Simulation summary

the surface reaction SiH$_{3}$Cl* → SiH$_{3}$* + Cl* on CsCl-type RuSi (110), Ru/Si-terminated, carrying 7.2 Cl per nm² beforehand (0.97 nm² surface supercell) was studied in harmonic transition-state theory on rev-vdW-DF2 (remark: this method missed its lab check on clean surfaces' barriers; the saddle has no imaginary mode on a rigid slab; the surface itself rearranges; the layer rearranges into a higher form than its reference, and a lower one may exist), where its log10 of the reverse reaction rate per site in s⁻¹ at unit coverages and 300 °C equals 8.3 and its log10(reaction probability per collision from the gas) at 300 °C, site blocking by the layer ignored equals -5.2.
Within PBEsol (partly with r²SCAN force constants) + T-matrix and Boltzmann transport, interstitial F in alpha-Al2O3 [R-3c] (charge +1, no free-carrier scattering, 1e20 defects/cm³) (remark: the same calculation in r2SCAN missed its lab check on dopants that give free carriers; the defect's scattering is probably a little low; may not be converged in the phonon mesh) is found to have a phonon thermal conductivity normal to the c-axis at 300 K of 27.4 W m⁻¹ K⁻¹ and a κ$_{ph}$(300 K) along c of 28.8 W m⁻¹ K⁻¹.
The reaction HBr(g) → HBr(surface, split or whole) on initially clean monoclinic HfO$_{2}$(-111) with 6.9 HBr per nm² adsorbed (surface unit cell of 1.31 nm²) was studied in HSE06//r²SCAN+rVV10 (remark: not checked against measurements; a rebuilt layer, which a real surface needn't reach), where its mean reaction energy between 5.3 nm⁻² and this coverage equals -0.21 eV.
An H atom (of a hydroxyl; nearest O at 0.995 and 1.73 Å; its O has Zn at 2.06 Å (which has 4 O), In at 2.19 Å (6 O)) at interstitial H (charge -1; as a hydroxyl; nearest metals Zn at 2.4 Å, In at 2.8 Å, In at 2.9 Å, In at 3.0 Å and In at 3.1 Å) in amorphous InZnO_x (In/Zn = 2/1) was studied in LAK on r²SCAN geometries (remark: such values missed their lab check, which had only other elements; a learned potential made the glass; metals trap two of the electrons, and in HSE06 such forms are almost never as stable as charge +1), where its NQCC C_Q for ²H equals 0.206 MHz and its η (EFG) equals 0.03.
Within rev-vdW-DF2//r²SCAN+rVV10, the etch step (*O)2Si(OH)2 + HF(g) + NH3(g) → (*O)SiF(OH)2 + *OH + NH3(g) (HF breaking the Si-O back bond, with NH3 as the proton's relay) on amorphous SiO$_{2}$ (4.1 OH/nm²) (four-coordinate silicon site, initial bond distances to oxygen 1.60, 1.63, 1.64 and 1.64 Å, 1.45 nm² cell) (remark: r2SCAN+rVV10 missed its lab check on barriers; a better way to the gas may need less; a higher saddle may lie on the way; one patch of a glass that a learned potential made; one site of one small amorphous model; the saddle covers only a later part of the step; the surface is metastable, as it has a lower form) is found to have a largest cumulative energy rise from any state to a later one on the reaction and desorption pathway of 1.35 eV.
A nearest-neighbor Hf$_{Al}$–Y$_{Al}$ pair in wurtzite AlN [P6$_{3}$mc] (ground-state structure at each charge state q) was studied in DD-r²SCAN (remark: not checked against measurements), where its minimum principal component of the elastic dipole tensor, charge state +1, Fermi level at the valence band maximum (positive for expansion) equals 25.9 eV, its second-largest principal value of the elastic dipole tensor P$_{ij}$ at q = +1 with the Fermi level at the valence band edge (positive sign for expansion) equals 28.9 eV and its P$_{max}$(q = +1, E$_{F}$ = E$_{VBM}$), largest eigenvalue of the elastic dipole tensor (positive = expansion) equals 29.2 eV.
Within optB88-vdW//rev-vdW-DF2, I-precovered Mo(321) (6.3 I per nm²) with adsorbed CH$_{2}$OH (1.11 nm² surface supercell) (remark: the same calculation in rev-vdW-DF2 missed its lab check on clean surfaces) is found to have an E$_{form}$ (ref. CH$_{4}$(g), H$_{2}$O(g), H$_{2}$(g)) of 1.02 eV and a ΔE$_{ads}$ relative to the clean surface (positive = weaker adsorption) of 0.74 eV.
The etch step (*Si)2(*SiI)SiI + H2O(g) → (*Si)2(*SiI)Si(OH) + HI(g) (H2O replacing I) on Si(100)-(2×1), with one I on each dimer atom (1.18 nm² cell) was studied in HSE06-D3(BJ)//r²SCAN+rVV10 (remark: not checked against measurements; includes the strain of a crowded layer), where its reactant adsorption energy (negative if bound) equals -0.17 eV, its reaction energy from separated reactants to separated products equals 0.24 eV, its adsorbed product complex energy with respect to the isolated reactants equals -0.16 eV and its E$_{des}$ of the gaseous product equals 0.40 eV.
Within r2SCAN, an O atom (of a hydroxyl; neighbours Zn at 1.94 Å (which has 4 O), Zn at 2.08 Å (4 O), Zn at 2.26 Å (5 O); H at 0.996 Å; 1.0 Å from the defect) at interstitial H (charge -1; as a hydroxyl; nearest metals Zn at 2.3 Å, Zn at 2.3 Å, Zn at 2.5 Å, Zn at 2.6 Å and Zn at 2.8 Å) in amorphous In-Ga-Zn oxide (In:Ga:Zn = 2:1:3) (remark: not checked against measurements; a learned potential made the glass; metals trap two of the electrons, and in HSE06 such forms are almost never as stable as charge +1; includes a lasting rearrangement of the glass; without the cell's charged background, about 0.2 eV higher per unit of positive charge; with the core hole its sign may differ) is found to have an initial-state chemical shift of the O 1s binding energy from its mean in the defect-free film of 0.16 eV and an initial-state O 1s core-level binding energy shift relative to the same atom in the defect-free structure of 0.06 eV.
Within rev-vdW-DF2, an ordered monolayer of the amine C6H7N (R-NH2 → RNH2*, R = phenyl) on bare ZrN(100) (4.77 molecules per nm², 2 per cell) (remark: this kind of calculation missed its lab check; such changes were mostly too negative; its size may be too small, as electrons may leak into the layer) is found to have a ΔΦ of -0.85 eV.
Within LAK ΔSCF on r²SCAN geometries, an O atom (neighbours Ga at 1.89 Å (which has 4 O), Ga at 1.93 Å (4 O), Ga at 1.97 Å (5 O); 2.45 Å from the defect) at an O vacancy holding two H (charge 0; as two H on metals; the missing O was bonded to 3 Ga; nearest metals Ga at 1.6 Å, Ga at 2.1 Å, Ga at 2.4 Å, In at 3.3 Å and Ga at 3.4 Å) in amorphous In-Ga oxide (In:Ga = 1:1) (remark: not checked against measurements; a learned potential made the glass; includes a lasting rearrangement of the glass) is found to have a ΔE$_{B}$(O 1s) with respect to the pristine-film O average of 1.03 eV.
the vapor-phase conversion of Pt(CH$_{3}$)$_{2}$(CO)$_{2}$ into PtH(CH$_{3}$)$_{2}$I(CO)$_{2}$ via HI oxidative addition was studied in PBE0-D3(BJ)//ωB97X-D3(BJ) (remark: the same calculation in ωB97M-V missed its lab check on transition metals' reaction enthalpies; the path may end in a higher isomer of the product), where its molar reaction enthalpy Δ$_{r}$H at T = 298 K equals -18.1 kJ mol⁻¹.
TS3 for Si–Ge cleavage by HF in the SiGe cluster model Si(GeH$_{3}$)(OH)F-GeH$_{3}$ in aqueous solution (3 further explicit waters, etchant at 1 mol/L, associative path; at this point: 2 H transfers) was studied in B3LYP-D4/C-PCM, where its Si-Ge bond distance (bond to the leaving group) equals 4.270 Å and its imaginary-mode frequency ν$_{i}$ (magnitude) equals 658 1/cm.
Within DD-r²SCAN, the Tc$_{Si}$ defect in zinc-blende Si$_{0.5}$Ge$_{0.5}$ (ordered alloy, lowest-energy configuration for each charge state) (remark: not checked against measurements) is found to have an algebraically smallest eigenvalue of P$_{ij}$, the elastic dipole tensor, in the 0 charge state (positive if the crystal expands) of 1.1 eV, an intermediate eigenvalue of the elastic dipole tensor in charge state 0 (positive for lattice expansion) of 1.1 eV and a largest eigenvalue of the defect force-dipole tensor at charge 0 (positive when the defect expands the lattice) of 2.3 eV.
Within LAK ΔSCF on r²SCAN geometries, an O atom (neighbours Zn at 1.96 Å (which has 3 O), Zn at 2.05 Å (5 O), In at 2.13 Å (6 O), In at 2.28 Å (5 O); 2.53 Å from the defect) at an O vacancy with one H 3.0 Å away (charge -1; as H on metal; the missing O was bonded to 1 Ga and 2 Zn; the metals nearest to the vacant site are Ga at 1.6 Å, Zn at 1.7 Å, Zn at 2.0 Å, Zn at 3.0 Å and Zn at 3.2 Å) in amorphous In-Ga-Zn oxide (In:Ga:Zn = 5:1:3) (remark: not checked against measurements; a learned potential made the glass; it may ionize in a larger cell; metals trap two of the electrons, and in HSE06 such forms are almost never as stable as charge +1; without the cell's charged background, about 0.2 eV higher per unit of positive charge) is found to have a ΔE$_{B}$(O 1s) with respect to the pristine-film O average of -0.64 eV.
Within r2SCAN, zinc-blende-type BeO alloyed with Mg at a cation fraction of 4.17% (zero external stress, random alloy modelled by one Be$_{46}$Mg$_{2}$O$_{48}$ SQS) (remark: not checked against measurements) is found to have a unit-cell parameter a of 3.830 Å.